r2SCAN+rVV10 gives K2CaZn2Se4 (C2/m, #12) an average Bader volume per K atom of 22.0 Å³, an average Bader volume per Ca atom of 13.5 Å³, an average Bader volume per Zn atom of 14.3 Å³ and an average Bader volume per Se atom of 37.3 Å³.
r²SCAN gives YPt7Sb2P2 (I4/mmm, #139) an average Bader volume per Y atom of 12.0 Å³, an average Bader volume per Pt atom of 20.2 Å³, an average Bader volume per Sb atom of 22.6 Å³ and an average Bader volume per P atom of 15.1 Å³.
r²SCAN predicts that Ti5PdIn4 (P4/mmm, #123) has an average Bader volume per Ti atom of 13.2 Å³, an average Bader volume per Pd atom of 21.5 Å³ and an average Bader volume per In atom of 24.0 Å³.
r²SCAN predicts that Sr2Cu2ZnO2S2 (I4/mmm, #139) has an average Bader volume per Sr atom of 16.5 Å³, an average Bader volume per Cu atom of 12.9 Å³, an average Bader volume per Zn atom of 10.0 Å³, an average Bader volume per O atom of 12.9 Å³ and an average Bader volume per S atom of 23.4 Å³.
r²SCAN gives V3W4Mo4 (C2/m, #12) an average Bader volume per V atom of 10.8 Å³, an average Bader volume per W atom of 17.4 Å³ and an average Bader volume per Mo atom of 16.0 Å³.
r2SCAN+U predicts that MnSbF4 (I4_1/amd, #141) has an average Bader volume per Mn atom of 11.5 Å³, an average Bader volume per Sb atom of 18.4 Å³ and an average Bader volume per F atom of 16.2 Å³.
r²SCAN predicts that Mg2Pt3O8 (R-3m) has an average Bader volume per Mg atom of 5.4 Å³, an average Bader volume per Pt atom of 12.6 Å³ and an average Bader volume per O atom of 13.0 Å³.
r2SCAN+U predicts that K3BaCe2O6 (C2/m, #12) has an average Bader volume per K atom of 20.1 Å³, an average Bader volume per Ba atom of 24.1 Å³, an average Bader volume per Ce atom of 17.4 Å³ and an average Bader volume per O atom of 17.0 Å³.
r²SCAN gives SrPd2InGe (P4/nmm, #129) an average Bader volume per Sr atom of 18.7 Å³, an average Bader volume per Pd atom of 23.1 Å³, an average Bader volume per In atom of 22.5 Å³ and an average Bader volume per Ge atom of 19.1 Å³.
r2SCAN+rVV10 predicts that BaTaP (P4/nmm, #129) has an average Bader volume per Ba atom of 41.2 Å³, an average Bader volume per Ta atom of 16.8 Å³ and an average Bader volume per P atom of 27.3 Å³.
r²SCAN gives Sr2RhIrZn6 (R-3m, #166) an average Bader volume per Sr atom of 21.0 Å³, an average Bader volume per Rh atom of 23.6 Å³, an average Bader volume per Ir atom of 28.6 Å³ and an average Bader volume per Zn atom of 19.8 Å³.
r²SCAN gives NbRuIrZn (F-43m, #216) an average Bader volume per Nb atom of 11.9 Å³, an average Bader volume per Ru atom of 16.6 Å³, an average Bader volume per Ir atom of 19.6 Å³ and an average Bader volume per Zn atom of 10.7 Å³.
r²SCAN gives Rb3IrF7 (Cm, #8) an average Bader volume per Rb atom of 26.3 Å³, an average Bader volume per Ir atom of 12.2 Å³ and an average Bader volume per F atom of 15.9 Å³.
r2SCAN+rVV10 predicts that C14H11EuN2O11 (P-1) has an average Bader volume per N atom of 12.7 Å³, an average Bader volume per H atom of 3.2 Å³, an average Bader volume per Eu atom of 14.6 Å³, an average Bader volume per C atom of 8.4 Å³ and an average Bader volume per O atom of 16.0 Å³.
r²SCAN predicts that LuBiCd2O6 (R-3, #148) has an average Bader volume per Lu atom of 11.7 Å³, an average Bader volume per Bi atom of 12.2 Å³, an average Bader volume per Cd atom of 15.5 Å³ and an average Bader volume per O atom of 13.6 Å³.
r2SCAN+U predicts that BaCu(SeO4)2 (P-1, #2) has an average Bader volume per Ba atom of 24.3 Å³, an average Bader volume per Cu atom of 9.1 Å³, an average Bader volume per Se atom of 8.2 Å³ and an average Bader volume per O atom of 14.5 Å³.
r²SCAN predicts that Nb3Ru (Fm-3m, #225) has an average Bader volume per Nb atom of 15.4 Å³ and an average Bader volume per Ru atom of 20.2 Å³.
r²SCAN predicts that Sc2Co5SiB2 (P4/mbm, #127) has an average Bader volume per Sc atom of 9.2 Å³, an average Bader volume per Co atom of 11.9 Å³, an average Bader volume per Si atom of 13.0 Å³ and an average Bader volume per B atom of 8.2 Å³.
r2SCAN+rVV10 predicts that LiBaSb (P6_3/mmc, #194) has an average Bader volume per Li atom of 4.4 Å³, an average Bader volume per Ba atom of 30.5 Å³ and an average Bader volume per Sb atom of 60.0 Å³.
r²SCAN gives La3Ag3In8 (Immm, #71) an average Bader volume per La atom of 24.9 Å³, an average Bader volume per Ag atom of 21.6 Å³ and an average Bader volume per In atom of 26.4 Å³.
r²SCAN predicts that Y6PdZn (I4/mmm, #139) has an average Bader volume per Y atom of 26.9 Å³, an average Bader volume per Pd atom of 33.4 Å³ and an average Bader volume per Zn atom of 29.5 Å³.
r²SCAN gives Ba2Pt3AuGa4 (P-4m2, #115) an average Bader volume per Ba atom of 24.2 Å³, an average Bader volume per Pt atom of 26.5 Å³, an average Bader volume per Au atom of 24.0 Å³ and an average Bader volume per Ga atom of 15.6 Å³.
r²SCAN gives Cs2LaCu3F12 (R-3m, #166) an average Bader volume per Cs atom of 34.8 Å³, an average Bader volume per La atom of 17.9 Å³, an average Bader volume per Cu atom of 8.0 Å³ and an average Bader volume per F atom of 14.3 Å³.
r²SCAN predicts that Zr6AgBi (Fmmm, #69) has an average Bader volume per Zr atom of 20.8 Å³, an average Bader volume per Ag atom of 24.6 Å³ and an average Bader volume per Bi atom of 30.4 Å³.
r²SCAN predicts that ordered Hf0.75Zr0.25Si (Pm, #6) has an average Bader volume per Hf atom of 14.7 Å³, an average Bader volume per Zr atom of 14.5 Å³ and an average Bader volume per Si atom of 19.6 Å³.
r²SCAN predicts that SrNi3Ga2 (P6/mmm, #191) has an average Bader volume per Sr atom of 17.3 Å³, an average Bader volume per Ni atom of 15.6 Å³ and an average Bader volume per Ga atom of 14.8 Å³.
r²SCAN gives BaHg (Pm-3m, #221) an average Bader volume per Ba atom of 30.6 Å³ and an average Bader volume per Hg atom of 41.7 Å³.
r²SCAN gives Ca2LaRuC4 (C2/m) an average Bader volume per Ca atom of 13.9 Å³, an average Bader volume per La atom of 21.0 Å³, an average Bader volume per Ru atom of 21.5 Å³ and an average Bader volume per C atom of 16.2 Å³.
r2SCAN+rVV10 predicts that Rb5KBi2 (P-6m2) has an average Bader volume per Rb atom of 36.6 Å³, an average Bader volume per K atom of 29.3 Å³ and an average Bader volume per Bi atom of 85.8 Å³.
r²SCAN predicts that ScMgZrAl (F-43m, #216) has an average Bader volume per Sc atom of 13.4 Å³, an average Bader volume per Mg atom of 7.6 Å³, an average Bader volume per Zr atom of 25.2 Å³ and an average Bader volume per Al atom of 35.2 Å³.
r²SCAN gives Ca2MgIrO6 (C2/m, #12) an average Bader volume per Ca atom of 11.7 Å³, an average Bader volume per Mg atom of 4.4 Å³, an average Bader volume per Ir atom of 10.2 Å³ and an average Bader volume per O atom of 12.8 Å³.
r²SCAN gives PbPt2O4 (P-1, #2) an average Bader volume per Pb atom of 20.0 Å³, an average Bader volume per Pt atom of 14.9 Å³ and an average Bader volume per O atom of 10.9 Å³.